Compound & System & Functional & net spin moment [Bohr magnetons per atom] \\
\hline
Co & (0001) film, about 14 Å thick, with Pd for the outermost Co & revPBE & 1.28 \\